DFT results

With PBEsol+SOC, we obtain for NdP5 (space group #11) a maximum local spin moment of 2.926 μ_B and a highest atom-resolved orbital moment m_L in absolute value of 1.887 μ_B. With HSE, we obtain for the (010) surface plane of Rb2LiVS4 (space group #70) (13.0 Å film) an E_surf of 0.2 J/m2. With PET-OMat-S (machine-learned potential), we obtain for I substituting for Se in 1T-VSe2 (space group P-3m1) (1 in 18) (remark: doubtful: it includes the strain energy of another functional's geometry) a substitution energy of 0.1 eV. Calculations on Se-site Te in NbSn3S7Se (space group #156) (1 in 4) with v2-sregTM yield a N(E) within ~0.4 eV of E_F of 0.198 states/eV per atom. With r²SCAN+SOC, we obtain for V3W3Mo (space group #2) (remark: doubtful: it includes the strain energy of another functional's geometry) an enthalpy of formation of -0.1 eV/atom. With GGA-PBEsol, we obtain for Sn substituting for Bi (site 1 of 4) in Bi3O5 (space group P-1) (1 in 12) a calculated maximum gap around the Fermi energy of 0.685 eV and a calculated HOMO-LUMO gap of 0.125 eV. Calculations on the (010) surface plane of BaVSn2F8 (space group #2) (11.0 Å film) with PBEsol+DMFT yield a highest long-lived on-site d-electron moment in the paramagnetic (PM) phase of 2.960 μ_B and a largest instantaneous d-shell moment m_inst of 2.998 μ_B. Calculations on LaAgMoWO8 (space group #82) with r²SCAN yield an enthalpy of formation of -2.4 eV/atom. With GGA-PBEsol, we obtain for a neutral native Ge interstitial in Sr2IrPt3Ge4 (space group #115) (30-atom cell, from the pure elements) a formation energy of 2.6 eV. With r²SCAN+D3(BJ), we obtain for Ge-site In in GeSe2 (space group #122) (1 in 16) a substitution energy of 0.2 eV. With PBEsol+U, we obtain for TiMn2O6 (space group P-31m) (remark: not the ground state) a calculated band gap of 1.3 eV. Calculations on a thin (110)-oriented layer of KNa2Sb (about 8 Å thick) with HSE yield a calculated smallest direct gap of 0.690 eV. Calculations on the (11-20) surface plane of NaCuBrI (space group #156) (6.5 Å film) with GGA-PBEsol yield a calculated band gap of 2.4 eV. With r²SCAN, we obtain for SmCuO2 (space group #166) a N(E) within ~0.2 eV of E_F of 1.231 states/eV per atom, a mean Fermi velocity ⟨v_F⟩ of 0.459 10⁵ m/s, a spin polarization near the Fermi level of 100 % and a maximum local spin moment of 4.925 μ_B. With GGA-PBEsol, we obtain for Al substituting for In (site 1 of 4) in In4Ga3Sb7 (space group Imm2) (1 in 8) a calculated HOMO-LUMO gap of 0.000 eV. Calculations on a neutral La-on-Pd antisite (9-fold site) in LaPdTl (space group #157) (27-atom cell, from the pure elements) with rev-vdW-DF2 (remark: doubtful: it includes the strain energy of another functional's geometry) yield a formation energy of 3.1 eV. With GGA-PBEsol, we obtain for the (100) surface plane of Ti4NbN4 (space group #87) (13.3 Å film) a work function of 3.0 eV. Calculations on Ti4GeN2O (space group #38) with HSEsol yield a N(E) within ~0.4 eV of E_F of 0.368 states/eV per atom. With SG4, we obtain for the (11-20) surface plane of Ir (space group #166) (10.8 Å film) a N(E) within ~0.2 eV of E_F of 1.202 states/eV per atom. With GGA-PBEsol, we obtain for BaPt3As (space group Cmcm) an enthalpy of formation of -0.6 eV/atom. With vdW-DF3-opt1, we obtain for the (010) surface plane of orthorhombic IrSi (9.7 Å film) a N(E) within ~0.2 eV of E_F of 0.535 states/eV per atom. With HSE, we obtain for a neutral Ag vacancy (next to 7 Ag, 2 Au and 2 Sn) in Au3Ag7Sn (space group #156) (33-atom cell, from the pure elements) (remark: doubtful: it includes the strain energy of another functional's geometry) a formation energy of 0.4 eV. With r²SCAN+rVV10, we obtain for Ni6SiS2 (space group I4mm) an enthalpy of formation of -0.4 eV/atom. With WC, we obtain for the (010) surface plane of SrNi2ZnF8 (space group #65) (10.5 Å film) (remark: doubtful: it includes the strain energy of another functional's geometry) an E_surf of 0.4 J/m2. Calculations on Cd-site Na in Pb3CdS2Te2 (space group #6) (1 in 4) with r²SCAN (remark: doubtful) yield a substitution energy of -1.0 eV. With MACE-MPA-0 (machine-learned potential), we obtain for Sr2Sn3O8 (space group #12) an enthalpy of formation of -2.3 eV/atom. Calculations on the (100) surface of ScNi2B2C (space group I4/mmm) (10.0 Å film) with HSE yield a N(E) within ~0.2 eV of E_F of 0.362 states/eV per atom. With LDA, we obtain for the (010) surface plane of SnGeBi2Se5 (space group #8) (5.8 Å film) an IP of 5.0 eV. With MS1, we obtain for V substituting for S in PdSO4 (space group C2/c) (1 in 8) a net magnetic moment of the simulation cell (spin only) of 0.999 μ_B and a maximum local spin moment of 0.183 μ_B. With GGA-PBEsol, we obtain for a thin (100)-oriented layer of PdNiP (about 14 Å thick (on the ordered crystal's own axes)) a N(E) within ~0.2 eV of E_F of 0.470 states/eV per atom. With GGA-PBEsol, we obtain for Ni-site Co in Hf2ZrNi (space group #123) (1 in 8) a substitution energy of 0.2 eV. Calculations on Se-site Br (site 2 of 2) in Zn4SSe3 (space group #121) (1 in 12) with r²SCAN+D4 (remark: doubtful: it includes the strain energy of another functional's geometry) yield a substitution energy of 1.8 eV.